Computed values

Compound, Space group, System, Method, Result
Pt5W, #189, external pressure of 1.5 GPa, r2SCAN, (V − V0)/V0 -0.507 %
ordered ScMoSn0.75Ge0.25, #107, constrained to the Sc4Nb4Sn3Ge lattice, r2SCAN, lowest q = 0 optical phonon frequency ν_opt (minus sign if imaginary) -92.61 cm^-1